Simulation summary

Task: estimate the SevenNet-l3i5 (machine-learned potential) result for orthorhombic HfAu₅ (Cmmm).
Answer: bulk elastic modulus 139 GPa

Q: What does PET-MAD-S 1.6 (machine-learned potential) give for the neutral V_La defect in tetragonal SrLaTi₂O₆ (I4̄2m) (40-atom cell, chemical potentials of the pure elements)?
A: The formation energy E_f is 3.11 eV.

Task: estimate the hybrid DFT (HSE06) result for a (100)-oriented surface of tetragonal In₄GaNAs₄ (I4̄) (13.6 Å thick film).
Answer: theoretical minimum direct energy gap 1.231 eV

Q: What does DFT (r2SCAN) give for a (001)-oriented surface of monoclinic CoRuP₂ (P2₁/m) (11.5 Å thick film) (remark: doubtful)?
A: The D(E) averaged from about 0.2 eV below to about 0.2 eV above E_F is 0.441 states/eV per atom.

Q: What does r2SCAN+SOC give for the neutral In_Rh defect (site 1 of 3) in tetragonal Ca₂Rh₄InGa₃ (P4̄m2) (30-atom cell, chemical potentials of the pure elements)?
A: The formation energy E_f is 1.67 eV.

Q: What does DFT (r2SCAN) give for the Ta_Mg defect in tetragonal MgV₂O₄ (I4₁/amd) (1 out of 4) (remark: not the ground state; doubtful: the cell's symmetry or starting geometry may have kept it from a lower structure)?
A: The substitution energy E_sub is 2.50 eV.

Q: What does DFT (r2SCAN) give for a (001)-oriented surface of tetragonal YHfSb (P4/nmm) (8.1 Å thick film)?
A: The theoretical energy gap is 0.00 eV.

Q: What does hybrid DFT (HSE06) give for a (001)-oriented surface of orthorhombic LaCoO₃ (lanthanum cobaltite) (Pnma) (10.8 Å thick film)?
A: The largest single-site spin moment (m_max) is 1.879 μB.

Task: estimate the HSE12s result for CsCl-type ruthenium monosilicide (Pm3̄m).
Answer: D(E) averaged from about 0.4 eV below to about 0.4 eV above E_F 0.103 states/eV per atom

Q: What does DFT (PBEsol) give for Bi substituting for Sn in a sheet of TiNiSnS3 (1 in 6)?
A: The D(E) averaged from about 0.4 eV below to about 0.4 eV above E_F is 0.446 states/eV per atom.

Task: estimate the optPBE-vdW result for the Pb_In defect (next to 4 S) in rhombohedral ordered In₃Se₁.₅S₂.₅ (R3m) (1 out of 12) (remark: doubtful: it includes the strain energy of another functional's geometry).
Answer: substitution energy E_sub -0.22 eV

Task: estimate the DFT (PBEsol) result for a neutral Bi vacancy (next to 2 Bi and 10 In) in In13Bi3 (Amm2) (32-atom cell).
Answer: average nearest-neighbor outward relaxation at the defect site -0.115 Å and maximum atomic displacement in the host lattice 0.231 Å